SrPdN in P4$_{2}$/mmc by phonons alone in PBEsol, at 300 K → 300 K mean free path of conduction electrons 28.9 nm
BaZn$_{4}$As$_{2}$ in Cmmm, spin polarization neglected by r²SCAN → mean atomic volume 20.4 Å3/atom
thallous hydroxide in P2$_{1}$3 by r2SCAN+rVV10 → mean atomic volume 15.8 Å3/atom
ordered Cs$_{0.5}$Na$_{0.5}$BeCl$_{3}$ in P1 by r2SCAN+rVV10 → density 2.54 g cm⁻³, ΔE vs. competing phases 17 meV/atom, cohesive energy E$_{c}$ 3.71 eV per atom
gamma-Nb$_{4}$N$_{3}$ by r²SCAN → electron-phonon resistivity at 300 K along the direction of highest conductivity 33.38 micro-ohm cm
CsRuBr3 in P63/mmc by r²SCAN → density 5.03 g cm⁻³, ΔE vs. competing phases 109 meV/atom, cohesive energy E$_{c}$ 3.18 eV per atom
CsHgBO$_{3}$ in P2$_{1}$3 by r²SCAN → conduction-band effective mass 0.35 m0
BiGaO3 in Cmcm by HSE06 → formation enthalpy -1.19 eV per atom
HfSiTe$_{4}$ in P2$_{1}$/m by r2SCAN+rVV10 → mean atomic volume 31.4 Å3/atom
Ni2PdGe in I4/mcm by r²SCAN → formation enthalpy -0.23 eV per atom
strontium stannate in Imma by r²SCAN → highest hole effective mass in any crystal direction 3.25 m0, VB1–VB2 splitting at the VBM 0.54 eV, smallest splitting between the lowest and next conduction bands near the conduction band minimum 3.79 eV, smallest separation ΔE$_{min}$ to the next band for near-edge hole states 0.14 eV
LiInGeS$_{4}$ in I-4 by r2SCAN+rVV10 → pressure coefficient of the mean refractive index 26.63 10⁻³ per GPa, maximum stress-optic constant C 25.71 per TPa, highest AO figure of merit for longitudinal acoustic waves 31.92 10⁻¹⁵ s³/kg, highest value of the Brillouin figure n⁷p²/(ρv) 979 10⁻⁹ m² s/kg
zirconium dioxide in P2$_{1}$/m by r²SCAN → formation enthalpy -3.72 eV per atom; vs measured: ZrO2 (monoclinic, P21/c): formation enthalpy -258.5 kcal/mol (298 K)
Li$_{6}$NBr$_{3}$ in Fm-3m by r2SCAN+rVV10 → ⁷Li quadrupolar coupling constant 0.437 MHz
LiYCl2 in P63/mmc by HSE06 → calculated E$_{g}$ (direct) 1.34 eV
AgSnSeI in P3m1 by r²SCAN → formation enthalpy -0.30 eV per atom